Calculated properties

According to OFR2, TaW₄ (I4/m) has a theoretical energy band gap of 0.0 eV.